r2SCAN ΔSCF on r2SCAN+rVV10 geometries predicts that a Mo atom (in ClMoO2; bonded to 2 O and Cl, and to O of the surface) of reacted MoO2Cl2 (split into ClMoO2 (on O and Ti) and Cl (on Ti)) on bare rutile TiO2(110) (coverage 0.87 per nm²) (remark: not checked against measurements; other products may be lower; less sure for a transition metal in a compound) has an initial-state part of the Mo 3d5/2 shift (relative to Mo bonded to 2 O and 2 Cl in gaseous MoO2Cl2) of 0.48 eV.